Formula & Space group & System & Functional & Remark & Result \\
\hline
intermetallic TaRh & Pnma & - & PET-MAD-S 1.6 (machine-learned potential) & - & total energy with respect to the Pmma structure 46.53 meV atom⁻¹ \\
thortveitite-type Co$_{2}$P$_{2}$O$_{7}$ & - & - & r²SCAN & - & total magnetic moment per atom 0.5 μ_B/atom \\
intermetallic Y$_{4}$Al$_{5}$Zn & Amm2 & under uniaxial strain of +1% in the [100] direction & PBEsol & - & volume 22 A^3/atom \\
CsSbTe$_{2}$ & R3m & - & r²SCAN & without LO-TO splitting & ω$_{max}$(Γ) 150 cm-1 \\
PuOF & P4/nmm & - & PBEsol & without LO-TO splitting & ω$_{max}$(Γ) 449 cm-1 \\
Ta2Nb2C3 & C2/m & - & PBEsol+DMFT & - & largest local d moment surviving at long times in the paramagnet 0.094 Bohr magnetons; largest instantaneous d-shell magnetic moment 1.683 Bohr magnetons; quasiparticle mass enhancement 1.050 \\
C$_{5}$FeO$_{5}$ & C2/c & - & r²SCAN & - & computed VBM–CBM gap 3.8 eV \\
Ti3Pd2PtGe2Si & Amm2 & - & SevenNet-l3i5 (machine-learned potential) & - & formation energy -0.8 eV/atom \\